1. Cd1 Cu2 In2 Se5 (Cm, no. 8): r2SCAN+rVV10 ρ 5.73 g/cc, signed distance to the hull of all other phases (positive above) 11 meV atom⁻¹, atomization energy per atom 3.39 eV per atom
2. Na2Ga(SO4)F3 (Pbcn): r2SCAN total magnetic moment per atom 0.00 μ_B/atom